Computed values

When Ti3VO6 (R3) is calculated with DFT-r2SCAN, the density is 4.683 g/cm³, the mean distance to the nearest neighbour is 1.980 Å, the lattice constant a is 5.063 Å, the lattice constant c is 13.93 Å, the mean distance from V to its 6 nearest neighbours is 2.072 Å and the mean distance from Ti to its 6 nearest neighbours is 2.025 Å.
When C40 NbSi2 (P6222) is calculated with DFT-r2SCAN, the density is 5.668 g/cm³, the mean distance to the nearest neighbour is 2.576 Å, the lattice constant a is 4.796 Å, the lattice constant c is 6.578 Å and the mean distance from the Nb site to its 10 nearest neighbours is 2.707 Å. Experiment gives it a density of 5.6 g/cm³ (hexagonal) and a = 4.785, c = 6.576 Å (CrSi2 type (C40), X-ray diffraction).
When ZrVN₂ (No. 174) is calculated with DFT-r2SCAN, the density is 6.345 g/cm³, the mean distance to the nearest neighbour is 2.040 Å, the lattice constant a is 5.180 Å, the lattice constant c is 5.751 Å and the mean distance from the V site to its first shell of neighbours is 2.054 Å.
We ran DFT-r2SCAN on Ti4NiPd (Cmmm) and found that its density is 6.477 g/cm³, its mean distance to the nearest neighbour is 2.673 Å, its lattice constant a is 4.317 Å, its lattice constant b is 9.822 Å, its lattice constant c is 4.312 Å and its mean distance from the Ni site to its 12 nearest neighbours is 2.800 Å.
When Ga₄PAs₃ (No. 38) is calculated with DFT-r2SCAN, the density is 5.023 g/cm³, the mean distance to the nearest neighbour is 2.409 Å, the lattice constant a is 3.970 Å, the lattice constant b is 7.938 Å, the lattice constant c is 11.22 Å and the mean distance from the Ga site to its 4 nearest neighbours is 2.430 Å.
When AlNbO4 (I41md) is calculated with DFT-r2SCAN, the density is 4.934 g/cm³, the mean distance to the nearest neighbour is 1.895 Å, the lattice constant a is 6.467 Å, the lattice constant c is 5.918 Å and the mean distance from the Al site to its 6 nearest neighbours is 1.926 Å.
When MoWAu₈ (No. 65) is calculated with DFT-r2SCAN, the density is 18.11 g/cm³, the mean distance to the nearest neighbour is 2.838 Å, the lattice constant a is 4.023 Å, the lattice constant b is 21.02 Å, the lattice constant c is 4.023 Å and the mean distance from the Mo site to its 12 nearest neighbours is 2.837 Å.
We ran DFT-r2SCAN on Cs₂SCl₆ (No. 225) and found that its density is 3.114 g/cm³, its mean distance to the nearest neighbour is 2.628 Å, its lattice constant a is 10.29 Å and its mean distance from the S site to its 6 nearest neighbours is 2.337 Å.
We ran DFT-HSE06 on Cs₂AuBr (No. 166) and found that its density is 4.432 g/cm³, its mean distance to the nearest neighbour is 3.692 Å, its lattice constant a is 5.228 Å, its lattice constant c is 25.77 Å and its mean distance from the Br site to its 6 nearest neighbours is 3.680 Å.
When GeSb3 (R-3m) is calculated with DFT-r2SCAN, the density is 6.282 g/cm³, the mean distance to the nearest neighbour is 2.744 Å, the lattice constant a is 8.311 Å, the lattice constant c is 11.61 Å, the mean distance from Sb to its 3 nearest neighbours is 2.822 Å and the mean distance from Ge to its 3 nearest neighbours is 2.744 Å.
We ran DFT-r2SCAN on GaAl₃N₃As (No. 8) and found that its density is 4.172 g/cm³, its mean distance to the nearest neighbour is 1.971 Å, its lattice constant a is 12.33 Å, its lattice constant b is 3.327 Å, its lattice constant c is 5.819 Å and its β of the conventional cell is 116.8 °.
We ran DFT-r2SCAN on KNa₂VO₈ (No. 121) and found that its density is 2.885 g/cm³, its mean distance to the nearest neighbour is 1.749 Å, its lattice constant a is 6.320 Å, its lattice constant c is 7.609 Å, its mean distance from K to its 4 nearest neighbours is 2.573 Å and its mean distance from Na to its 4 nearest neighbours is 2.459 Å.
We ran DFT-r2SCAN on Ag₂CdGeTe₄ (No. 121) and found that its density is 5.862 g/cm³, its mean distance to the nearest neighbour is 2.693 Å, its lattice constant a is 6.361 Å, its lattice constant c is 12.76 Å and its mean distance from Ag to its 4 nearest neighbours is 2.768 Å.
We ran DFT-r2SCAN on dititanium nitride (No. 59) and found that its density is 4.870 g/cm³, its mean distance to the nearest neighbour is 2.064 Å, its lattice constant a is 3.016 Å, its lattice constant b is 4.135 Å, its lattice constant c is 6.001 Å and its mean distance from the Ti site to its first shell of neighbours is 2.074 Å. In the lab, Ti2N (P42/mnm) shows a density of 4.913 g/cm³ (X-ray density).
We ran DFT-r2SCAN on In₂Al₂PBi₃ (No. 160) and found that its density is 6.113 g/cm³, its mean distance to the nearest neighbour is 2.675 Å, its lattice constant a is 4.471 Å, its lattice constant c is 44.33 Å and its mean distance from the Bi site to its 4 nearest neighbours is 2.816 Å.
When WRuCoCu (No. 47) is calculated with DFT-r2SCAN, the density is 13.34 g/cm³, the mean distance to the nearest neighbour is 2.578 Å, the lattice constant a is 3.442 Å, the lattice constant b is 3.838 Å, the lattice constant c is 3.839 Å and the mean distance from the Cu site to its 12 nearest neighbours is 2.623 Å.